| Formula | Space group | Case | Method | Result | measured |
|---|---|---|---|---|---|
| GaAlN2 | P3m1 | Zn substituting for Al, 11.1% Zn | DFT-PBEsol | cell parameter a 3.154 Å; lattice parameter c 5.106 Å; average nearest-neighbor distance at the 4-coordinate dopant site 2.011 Å; relative variation of the volume per atom 0.703 % | - |
| AlAsInP | P3m1 | - | DFT-PBEsol | cell parameter a 4.063 Å; lattice parameter c 6.720 Å; volumetric mass density 4.281 g/cm^3; average nearest-neighbor distance ⟨d_NN⟩ 2.472 Å; minimum interatomic distance 2.443 Å | - |
| BeCd₃S₃Se | R3m | Se-site Cl, sublattice concentration 1/4 | DFT-r2SCAN | cell parameter a 7.990 Å; lattice parameter c 10.05 Å; ⟨d_NN⟩ at the dopant site 2.218 Å; relative variation of the volume per atom 0.727 % | - |
| PdPtS₂Se₂ | Pc | - | rev-vdW-DF2 | cell parameter a 5.742 Å; cell parameter along the b axis 7.818 Å; lattice parameter c 5.628 Å; volumetric mass density 6.882 g/cm^3; average nearest-neighbor distance ⟨d_NN⟩ 2.308 Å; angle β between the conventional lattice vectors a and c 90.08 deg | - |
| HfS₄V | P3̄m1 | vanadium-site Fe, sublattice concentration 1/4 | rev-vdW-DF2 | cell parameter a 3.455 Å; lattice parameter c 11.28 Å; average nearest-neighbor distance at the 6-coordinate dopant site 2.353 Å; relative variation of the volume per atom -0.640 % | - |
| GaInSe₂ | P3m1 | - | PBE+D3(BJ) | cell parameter a 3.896 Å; lattice parameter c 16.29 Å; volumetric mass density 5.312 g/cm^3; average nearest-neighbor distance ⟨d_NN⟩ 2.571 Å; mean layer spacing 8.143 Å | - |
| CaCuO2 | P4/mmm | - | DFT-PBEsol | cell parameter a 3.821 Å; lattice parameter c 3.142 Å | a = 3.85, c = 3.16 Å (tetragonal) |
| In2GaPAs2 | P3m1 | - | DFT-PBEsol | cell parameter a 4.152 Å; lattice parameter c 10.24 Å | - |
| GaAlNAs | Pmm2 | C substituting for N, 25% C | DFT-PBE | cell parameter a 3.406 Å; cell parameter along the b axis 3.664 Å; lattice parameter c 5.355 Å; average nearest-neighbor distance at the 4-coordinate dopant site 2.004 Å; relative variation of the volume per atom 0.762 % | - |
| Mn2FeCo | P4mm | Ni substituting for Co, 25% Ni | DFT-PBE | cell parameter a 2.814 Å; lattice parameter c 5.800 Å; average nearest-neighbor distance at the 8-coordinate dopant site 2.480 Å; relative variation of the volume per atom 0.350 % | - |
| half-Heusler NiSbSc | - | Ni-site Ag, dopant: Ag, 25% | DFT-r2SCAN | cell parameter a 6.192 Å; average nearest-neighbor distance at the 8-coordinate dopant site 2.771 Å; relative variation of the volume per atom 5.426 % | - |
| trigonal tellurium | - | As substitutional, sublattice concentration 1/27 | PBE+D3(BJ) | cell parameter a 4.390 Å; lattice parameter c 5.731 Å; average nearest-neighbor distance at the 2-coordinate dopant site 2.710 Å; relative variation of the volume per atom -2.103 % | - |